PBEsol predicts that MoRuCo [Amm2, #38] (ε_biax = +1% in the (001) plane) has a volume of 13.0 Å³/atom.